Crystal  Symmetry  System  Functional  Remark  Result
Ag2SiTe3  Cc  -  r2SCAN+SOC  The undoped crystal's own electrons and holes change the coefficient by 10 μV/K or more up to 10¹⁸ per cm³ at 600 K and up to 10¹⁹ at 900 K, and the second set's often at heavier doping and lower temperature too. Those values hang on the gap, and on giving electrons and holes the same relaxation time. r2SCAN usually makes a gap too narrow. HSE06 gives these bands a gap of 0.94 eV  intrinsic σ/τ along the most conductive axis at room temperature 1.9e-05 ×10¹⁸ per Ω m s; intrinsic σ/τ along the most conductive axis at 600 K 0.015 ×10¹⁸ per Ω m s; intrinsic σ/τ along the most conductive axis at 900 K 0.20 ×10¹⁸ per Ω m s; second-largest principal value of intrinsic σ/τ at room temperature 8.9e-06 ×10¹⁸ per Ω m s; second-largest principal value of intrinsic σ/τ at 600 K 0.0075 ×10¹⁸ per Ω m s; second-largest principal value of intrinsic σ/τ at 900 K 0.094 ×10¹⁸ per Ω m s
Cs2Au2SnS4  Fddd  conduction-band electrons  r2SCAN+SOC  -  300 K Seebeck coefficient when doped to 1e+18 carriers per cubic centimeter -386 uV/K; 300 K Seebeck coefficient when doped to 1e+19 carriers per cubic centimeter -197 uV/K; 300 K Seebeck coefficient when doped to 1e+20 carriers per cubic centimeter -63 uV/K; 300 K Seebeck coefficient when doped to 1e+21 carriers per cubic centimeter -40 uV/K
CaZr(AsO4)2  I-4m2  -  r2SCAN  -  most intense Raman peak 896 cm^-1; strongest Raman peak area as % of total spectral area 33; Raman scattering efficiency of the most intense mode 180 ×10⁻⁹ per cm per sr; spectrally integrated Raman efficiency (all bands) 550 ×10⁻⁹ per cm per sr; average electronic contribution to the dielectric constant 3.63
ScSbS3  P2_1/m  conduction-band electrons  HSE06+SOC  -  300 K Seebeck coefficient when doped to 1e+18 carriers per cubic centimeter -507 uV/K; 300 K Seebeck coefficient when doped to 1e+19 carriers per cubic centimeter -312 uV/K; 300 K Seebeck coefficient when doped to 1e+20 carriers per cubic centimeter -135 uV/K; 300 K Seebeck coefficient when doped to 1e+21 carriers per cubic centimeter -24 uV/K